{"compound": "In2La", "space_group": "P6/mmm", "method": "r2SCAN", "mean atomic volume [A^3/atom]": 28.3}
{"compound": "Y6As2P3Se", "space_group": "C2/m", "method": "r2SCAN", "Y 4d orbital occupancy per atom": 2.0, "As 4s orbital occupancy per atom": 1.5, "normalized first moment of the occupied As 4s projected density of states about EF [eV]": -10.87, "As 4p orbital occupancy per atom": 4.0, "normalized first moment of the occupied As 4p projected density of states about EF [eV]": -2.73, "P 3p orbital occupancy per atom": 4.0}
{"compound": "Pt4Pd3Ni", "space_group": "C2/m", "method": "r2SCAN", "Drude plasma frequency [eV]": 4.87, "root-mean-square Fermi velocity [×10⁵ m/s]": 3.24, "electrical resistivity times electron MFP [×10⁻¹⁶ Ω m²]": 8.20, "lowest Drude plasma frequency [eV]": 4.41, "maximum plasma energy ħω_p [eV]": 5.19, "ρ0λ along the best axis [×10⁻¹⁶ Ω m²]": 7.26}
{"compound": "In2ZnBa2", "space_group": "C2/m", "method": "r2SCAN", "CIE L*": 76, "CIELAB a* (+ red, − green)": -1, "b* (CIELAB color)": -2, "CIELAB chroma C*": 3}
{"compound": "Sn2Ag2Ba", "space_group": "I4/mmm", "method": "r2SCAN", "ε″ (interband, 3 eV)": 7.9, "ε″ (interband, 5 eV)": 5.8}
{"compound": "PdNiNb", "space_group": "Cmcm", "method": "r2SCAN", "remark": "metallic, and in good metals electrons carry most of the heat", "B/G": 2.80, "longitudinal speed of sound [km/s]": 5.59, "transverse sound velocity [km/s]": 2.75, "Debye sound velocity vD [km/s]": 3.09, "T_Debye [K]": 380, "κL,min [W/m-K]": 1.1}
{"compound": "Ru2GeAs", "space_group": "Pmc2_1", "method": "r2SCAN", "11 component of the elastic stiffness tensor in Voigt notation [GPa]": 278, "12 component of the elastic stiffness tensor in Voigt notation [GPa]": 114, "13 component of the elastic stiffness tensor in Voigt notation [GPa]": 135, "22 component of the elastic stiffness tensor in Voigt notation [GPa]": 348, "23 component of the elastic stiffness tensor in Voigt notation [GPa]": 176, "33 component of the elastic stiffness tensor in Voigt notation [GPa]": 367}
{"compound": "NiPd4Pt2", "space_group": "Cmmm", "method": "r2SCAN", "Drude plasma frequency [eV]": 5.78, "root-mean-square Fermi velocity [×10⁵ m/s]": 4.14, "electrical resistivity times electron MFP [×10⁻¹⁶ Ω m²]": 7.18, "lowest Drude plasma frequency [eV]": 4.13, "maximum plasma energy ħω_p [eV]": 6.57, "ρ0λ along the best axis [×10⁻¹⁶ Ω m²]": 5.76}